First-principles data

Within r2SCAN+rVV10, SnHfSi2O8 (space group #65) is found to have a computed min. direct gap of 3.662 eV.